Calculated properties

| Compound | Space group | Theory | Mean atomic volume [Å³/atom] |
|---|---|---|---|
| Bi2InSe4 | R-3m | r²SCAN+rVV10 | 27.7 |